Crystal & Space group & System & Functional & Remark & Result \\
\hline
In3Ga3N4As2 & P3m1 & Si substituting for Ga (site 2 of 3), 1 in 9 & HSE06 & - & substitution energy -0.23 eV \\
InGa$_6$As$_7$ & No. 44 & antimony substitutional on arsenic (site 4 of 4), 1 in 14 & vdW-DF-C09 & doubtful: it includes the strain energy of another functional's geometry & substitution energy 0.51 eV \\
barium copper sulfur fluoride (BaCuSF) & No. 129 & (100)-oriented surface, 16.1 Å film & MS0 & doubtful: it includes the strain energy of another functional's geometry & surface energy 0.40 J/m² \\
In$_3$NAsSb & No. 44 & sulfur substitutional on nitrogen, 1 in 5 & PBEsol & doubtful: it relaxed to a cell whose proportions differ from the given one's by over 8% & density of states within about 0.4 eV of the Fermi level 0.169 states/eV per atom \\
Ta$_2$VO$_6$ & No. 136 & tellurium substitutional on tantalum, 12.5% Te & r²SCAN & not the ground state & lattice constant a 4.760 Å; lattice constant c 9.257 Å; mean distance from the doped site to its 6 nearest neighbours 2.148 Å; change in volume per atom 1.095 % \\
Ru$_2$Rh$_3$CoAl$_6$ & No. 139 & neutral antisite cobalt on the rhodium sublattice (site 1 of 2), 24-atom cell & HSE06 & doubtful & density of states within about 0.4 eV of the Fermi level 0.196 states/eV per atom \\
Nb$_5$Ru$_6$Pt(001) surface & No. 71 & 19.0 Å film & PBEsol & - & work function 4.61 eV \\
Pt$_5$In$_2$(110) surface & No. 66 & 11.9 Å film & r²SCAN & - & surface energy 1.33 J/m² \\